Simulation summary

crystal & system & functional & peak pull-back force F_max(Ge) [eV/Å] & height of the Ge atom above its initial position when the force peaks [Å] & ejection angle from the surface normal as the Ge clears the surface [deg] & in-plane kinetic energy of Ge on leaving the surface [eV] & slab kinetic energy as the Ge atom clears the surface [eV] & maximum substrate atom displacement at the moment of Ge escape [Å] \\
\hline
Ge(100)-(2×1), with one Cl on each dimer atom & recoil ejection of Ge from the surface, kick along the outward normal to the Ge atom, which has 4 Ge-Ge bonds to the surface and lies 3.28 Å below the highest atom, 1.28 nm² cell at 0 K, one trajectory after a recoil of 10.42 eV & r2SCAN molecular dynamics & 4.68 & 0.69 & 46 & 0.34 & 1.40 & 0.92 \\